{"formula": "Sc6Ga2N", "sg": "Fm-3m", "xc": "LDA", "formation energy [eV/atom]": -0.91}
{"formula": "GaAl2BN4", "sg": "P3m1", "xc": "PBEsol", "formation energy [eV/atom]": -0.95}
{"formula": "VWGe", "sg": "P-62m", "xc": "HSE06", "remark": "doubtful: it includes the strain energy of another functional's geometry", "formation energy [eV/atom]": -0.04}
{"formula": "Ca2FeCo3Si2P2", "sg": "C2", "xc": "MACE-MPA-0 (machine-learned potential)", "formation energy [eV/atom]": -0.75}
{"formula": "Ca2RhN2", "sg": "I4/mmm", "xc": "r2SCAN-L", "formation energy [eV/atom]": -0.73}
{"formula": "Sb2AsS2", "sg": "C2/m", "xc": "r2SCAN+SOC", "remark": "doubtful: it includes the strain energy of another functional's geometry", "formation energy [eV/atom]": -0.21}
{"formula": "CsRb3H4Se4", "sg": "P1", "xc": "PBEsol", "formation energy [eV/atom]": -0.69}
{"formula": "Ti4C2GeSn", "sg": "P-6m2", "xc": "PBEsol", "formation energy [eV/atom]": -0.87}